Computed values

Formula; Case; Theory; Remark; Bond length Cl-Cl [Å]; Height above the adsorbate-free surface's top heavy atom [Å]
clean AlN(10-10); Cl atom (bonded to Cl) of intact adsorbed Cl2, surface concentration Γ = 1.08 nm⁻²; r2SCAN+rVV10; at best metastable, as a reacted form is lower; 2.24; 3.7